Simulation summary

## Cs₂HgO₂ (101) on CaF₂ (111)
r2SCAN+rVV10 results
work of separation: 0.16 J/m²
shortest distance across: 3.04 Å
interface dipole: -0.54 eV